Calculated properties

When gaseous CF3I (name: trifluoroiodomethane) is calculated with binary-encounter-Bethe (BEB) theory on G0W0 levels//ωB97X-D3(BJ) (remark: this method missed its lab check), the peak total electron-impact ionisation cross-section is 9.51 Å². We ran binary-encounter-Bethe (BEB) theory on G0W0 levels//ωB97X-D3(BJ) on gaseous Nb(O)H2 (name: dihydridooxoniobium) (remark: not checked against measurements) and found that its peak total electron-impact ionisation cross-section is 7.81 Å² and its electron energy at which the ionization cross section peaks is 72 eV.